Simulation summary

Calculations on Fe₂CoNiPd₄P₄ [I4̄2m, tetragonal] with LDA (VWN) (remark: doubtful: it includes the strain energy of another functional's geometry) yield an energy of mixing ΔE_mix (reference states: FeCoPd₂P₂ and FeNiPd₂P₂, both in space group P4̄m2) of -8.358 meV atom⁻¹.